First-principles data

crystal, symmetry, case, method, result
tetragonal ZrAuGe2, "P4/nmm, no. 129", "aluminum-on-germanium substitution (Al_Ge) (next to 4 Ge and 4 Zr), 1 of 16 replaced", r²SCAN, unit-cell parameter a 3.911 Å; length of lattice vector c 9.474 Å; mean dopant-site bond length (CN = 8) 2.849 Å; relative change in volume per atom -0.084 %
rhombohedral Ca2Pd3Si, "R-3m, no. 166", "neutral antisite calcium on the palladium sublattice (Ca_Pd), 24 atoms/cell", LDA (VWN), DOS within ~0.4 eV of EF 0.425 states/eV per atom